[DFT (r2SCAN)] GdNbO4 (space group P2/c): formation energy = -3.41 eV per atom
[r²SCAN+D3(BJ)] Pt4 Se7 Ta1 Te3 (space group P3m1): lattice constant a = 3.771 Å, lattice constant c = 27.85 Å
[DFT (r2SCAN)] Ca1 Sn2 Zn2 (space group I4/mmm), (100) slab, 4.5 Å film: mean distance to the nearest neighbour = 2.699 Å, distance between the film's outermost nuclei = 2.371 Å, shortest distance between two atoms = 2.446 Å
[hybrid DFT (HSE06)] LaSeO3F (space group P21/m), (010) surface, 7.4 Å film (remark: doubtful: the cells may differ in a second way, such as a distortion that only some of them made, so their differences needn't come from the stated change): electron affinity = 1.51 eV
[AM05] Au4 Ga3 Sb3 (space group P3m1), Zn incorporated on the Au sublattice (Zn_{Au}) (site 3 of 4), 1 in 12 (remark: doubtful: it includes the strain energy of another functional's geometry): substitution energy = 0.64 eV
[DFT (PBEsol)] Fr2 H4 Mg1 (space group I4/mmm), neutral H vacancy (V_{H}) (6-fold site), 35-atom cell: calculated widest gap near the Fermi level = 1.870 eV, calculated gap between filled and empty levels = 0.390 eV
[rev-vdW-DF2] Au2 Cu1 Sn4 (space group C2/m), (001) slab, 5.9 Å film: work function = 4.37 eV
[LAK] S1 Se1 Sn1 (space group P6₃mc), 2D sheet, 2 layers: hole mass (harmonic mean over directions) = 0.444 m_e
[HISS] La2 Mg1 Mn1 O6 (space group R3̄): magnetic moment = 0.30 μB per atom
[DFT (r2SCAN)] A15 Nb₃Au, vanadium incorporated on the Nb sublattice, 1 in 24: density of states within about 0.4 eV of the Fermi level = 1.084 states/eV per atom, spin polarisation near the Fermi level = 5.55 %, net spin moment of the cell = 6.212 μB, largest spin moment on one atom = 1.548 μB
[r²SCAN+SOC] Au8 Ge1 (space group I4/mmm), (110) slab, 6.2 Å film (remark: doubtful: it includes the strain energy of another functional's geometry): surface energy = 1.05 J/m²
[DFT (r2SCAN)] S2 Te1 Zn3 (space group Imm2), (010) slab, 11.9 Å film: surface energy = 0.54 J/m²
[hybrid DFT (HSE06)] Ge3 Si1 (space group Cmcm): calculated widest gap near the Fermi level = 0.848 eV, calculated gap between filled and empty levels = 0.848 eV
[hybrid DFT (HSE06)] Ca1 Ir2 O6 (space group P3̄1m), (101̄1) slab, 6.6 Å film (remark: doubtful): electron affinity = 5.01 eV
[r²SCAN+SOC] HfZrTi2Si8 (space group Pmm2): density of states within about 0.4 eV of the Fermi level = 0.255 states/eV per atom
[hybrid DFT (HSE06)] Mg1 S3 Zn2 (space group Cmc2₁): calculated widest gap near the Fermi level = 3.831 eV, calculated gap between filled and empty levels = 3.831 eV
[hybrid DFT (HSE06)] N1 Sr3 Zn1 (space group R3̄m), Mg incorporated on the Zn sublattice (Mg_{Zn}), 1 in 7: density of states within about 0.4 eV of the Fermi level = 0.575 states/eV per atom
[r²SCAN+rVV10] Hf5VC2N4 (space group P3m1), neutral N vacancy (site 4 of 4), 48-atom cell: density of states within about 0.4 eV of the Fermi level = 0.293 states/eV per atom
[DFT-LDA] Ge2 Ti1 (space group P6₂22), (112̄0) slab, 10.6 Å film: density of states within about 0.2 eV of the Fermi level = 0.635 states/eV per atom
[DFT (r2SCAN)] Al2 Bi1 Fe1 O6 (space group R3), neutral Al vacancy (V_{Al}) (site 2 of 2), 40-atom cell (remark: not the ground state): mean outward shift of the defect site's first shell of neighbours = 0.189 Å, largest shift of a host atom = 0.579 Å
[HSE12s] As2 Pd1 Y1 (space group P4/nmm), (101) slab, 11.1 Å film: calculated band gap = 0.00 eV
[DFT (r2SCAN)] Cu2 Ge1 Te3 (space group Cc), neutral H interstitial (Hᵢ), 36-atom cell: largest shift of a host atom = 0.626 Å
[HISS+SOC] Pb1 Sn2 Te3 (space group Immm), (010) slab, 9.5 Å film: calculated band gap = 0.26 eV
[DFT (PBEsol)] Ga3 Ge1 In4 Zn4 (space group P1): calculated band gap = 0.00 eV